Calculated properties

1. In4SnGeSi2O14 (No. 8): GGA-PBEsol energy relative to the composition-weighted average of In2GeSiO7 and In2SnSiO7 in their Cm forms 7.793 meV atom⁻¹